Calculated properties

Compound	Space group	Method	Conduction-band effective mass [m0]
NbCdO3F	P2_1/m, No. 11	r2SCAN meta-GGA	2.40
C17H14O3	Cmc2_1, No. 36	r²SCAN+rVV10	4.80
Tl2RbSbO4	Cm, No. 8	r2SCAN meta-GGA	0.75
CaLa2Cr2Ti2O12	C2	r²SCAN+U	0.87
TlNa5Br6	C2/m, No. 12	r²SCAN+rVV10	0.73
PdCaSrO3	C2/m, No. 12	r2SCAN meta-GGA	0.50
ReLa6O12	R-3, No. 148	r2SCAN meta-GGA	14.00
Bi2OS2	Ibam, No. 72	r²SCAN+rVV10	0.36
PdK2Cl4	P4/mmm, No. 123	r²SCAN+rVV10	1.10
MnMgO2	Fd-3m, No. 227	r²SCAN+U	0.35
orthorhombic SiAs2	-	r²SCAN+rVV10	0.31
AuLaSrTe2Se	Cmcm, No. 63	r²SCAN+rVV10	0.43
La2CdO2Se2	P42/nmc	r2SCAN meta-GGA	0.36
Mo2NbO6	P4_2nm, No. 102	r²SCAN+U	3.00
In2Tl3Br5	C2/m, No. 12	r²SCAN+rVV10	0.31
Rb2H2Se	C2/c, No. 15	r²SCAN+rVV10	0.70